Calculated properties

Formula; Symmetry; experimental value; Method; Bulk elastic modulus [GPa]
MnFe3O5; Cmcm, orthorhombic; -; r²SCAN+U; 183
Ag6ZnSn; Amm2, orthorhombic; -; r²SCAN; 94
Ti3Sn7O20; Cmmm, orthorhombic; -; r²SCAN; 216
RhPd4; I4/m, tetragonal; -; r²SCAN; 195
CuZn5; P-62m, hexagonal; -; r²SCAN+rVV10; 115
SrTb2Se4; Pnma; -; r²SCAN; 54
La3Mg7Ir4; C2/m, monoclinic; -; r²SCAN; 76
ilmenite-type MnSnO3; R-3; MnSnO3 (perovskite structure, Pnma): bulk modulus = 196 GPa (powder, isothermal, zero-pressure value from 7-20 GPa data, derivative assumed 4, static compression); r²SCAN; 161
Ag2FeGeS4; Pmn2_1, orthorhombic; -; r²SCAN; 63
ZrNF; P2_1/c, monoclinic; -; r²SCAN+rVV10; 169
Li2FeInO4; I-4m2, tetragonal; -; r²SCAN+U; 124
η-Ti3NiAl2N; -; -; r²SCAN; 177
LiHfON; I41md; -; r²SCAN; 160
Sc4MgZn5; P4/mmm, tetragonal; -; r²SCAN; 76
MgIn2GeN4; Pmn21; -; r²SCAN+rVV10; 152
kesterite Ag2ZnSnS4; -; -; r²SCAN; 61
AgGaAl4S8; P-42m; -; r²SCAN; 44
chalcopyrite CdGeP2; I-42d; -; r²SCAN+rVV10; 77
Hf4CoN2; Cmcm, orthorhombic; -; r²SCAN; 201
Cu2CdO4; I41/a; -; r²SCAN+U; 149
ReAlGe; P4/nmm, tetragonal; -; r²SCAN+rVV10; 210
Zr8N5; P-4m2, tetragonal; -; r²SCAN; 193
Y4RuCd; F-43m, cubic; -; r²SCAN; 61
Zn4Se3S; P-43m, cubic; -; r²SCAN; 68
PdSnAs; P2_1/c, monoclinic; -; r²SCAN+rVV10; 102
IrSb2; P2_1/c, monoclinic; -; r²SCAN; 129
IrP3O9; P-1, triclinic; -; r²SCAN+rVV10; 28
GaAlSb2; P-4m2, tetragonal; -; r²SCAN+rVV10; 57
Si2BP; R3m, rhombohedral; -; r²SCAN; 112
CaV5O7; P2_1, monoclinic; -; r²SCAN+U; 181
Mn2AlC; P6_3/mmc, hexagonal; -; r²SCAN; 166
Rh2ZrSi; Pnma, orthorhombic; -; r²SCAN; 211